Computed values

We ran r2SCAN+rVV10//rev-vdW-DF2 on CCHC(C)CO* → CCHCC* + CO* on Ru(10-11) (remark: the same calculation in rev-vdW-DF2 missed its lab check) and found that its forward activation barrier from the adsorbed reactant is 0.56 eV.